{"compound": "InAl3As2P2", "space_group": "P3m1", "method": "LDA", "V/N [Å³ per atom]": 22.4}
{"compound": "C2H6Zn", "space_group": "P21/c", "method": "HSE06+BSE", "binding energy Eb of the lowest-energy direct exciton [eV]": 1.400, "E_opt (first bright exciton) [eV]": 4.639, "RI at 589 nm (incl. excitons)": 1.832}
{"compound": "ordered Sr0.5Ca0.5Sn2", "space_group": "P2/m", "method": "r2SCAN", "ρ [g/cc]": 5.245, "average nearest-neighbor distance [Å]": 3.024, "cell parameter a [Å]": 5.365, "b [Å]": 4.540, "lattice parameter c [Å]": 7.832, "β (conventional cell) [deg]": 90.24}
{"compound": "Si2PN3", "space_group": "P21", "system": "same cell size and shape as Ge2PN3", "method": "GW (G0W0@HSE06)", "calculated bandgap energy [eV]": 2.94}
{"compound": "DyPtSb", "space_group": "I-4m2", "system": "under uniaxial strain of +2% in the [001] direction", "method": "PBEsol", "mean lateral strain ε_lat [%]": -0.603}
{"compound": "La3Hg2Sn4", "space_group": "C2/m", "method": "PBEsol", "remark": "without LO-TO splitting", "highest Γ-point phonon frequency [1/cm]": 163}
{"compound": "GaIn2B2P4N", "space_group": "Imm2", "method": "PET-MAD-S 1.6 (machine-learned potential)", "lowest q = 0 optical phonon frequency ν_opt (minus sign if imaginary) [1/cm]": 56.95}
{"compound": "lead molybdenum oxide (PbMoO4)", "space_group": "I41/amd", "system": "same cell size and shape as BaMoO4", "method": "r2SCAN", "calculated minimum direct band gap [eV]": 3.760}
{"compound": "BaZnCu2P2", "space_group": "P-3m1", "method": "SevenNet-0 (machine-learned potential)", "lowest q = 0 optical phonon frequency ν_opt (minus sign if imaginary) [1/cm]": 63.63}
{"compound": "Cd2Zn3Ga3", "space_group": "R32", "system": "(0001) biaxial strain, ε∥ = +3%, ε⊥ = 0", "method": "PBEsol", "calculated bandgap energy [eV]": 0.00}
{"compound": "LaScSb", "space_group": "I4/mmm", "method": "r2SCAN", "E_f [eV/atom]": -1.02}
{"compound": "BaCaMn4As4", "space_group": "Pm", "method": "HSE06", "remark": "not the ground state", "magnetization M [μB per atom]": 1.66}
{"compound": "Ni2AuSn2", "space_group": "P3m1", "method": "RPA@r²SCAN", "E_f [eV/atom]": -0.20}
{"compound": "Rb3NbO4", "space_group": "I-42m", "system": "+3% biaxial strain in the (100) plane", "method": "SCAN", "electron band mass [m_0]": 0.60}
{"compound": "NaLi2YP2", "space_group": "P-3m1", "method": "PBEsol", "electron band mass [m_0]": 0.41}
{"compound": "NaTaI6", "space_group": "C2/m", "method": "HSE06+D3", "cell parameter a [Å]": 7.581, "b [Å]": 12.46, "lattice parameter c [Å]": 7.324, "ρ [g/cc]": 4.916, "average nearest-neighbor distance [Å]": 2.786, "β (conventional cell) [deg]": 109.5}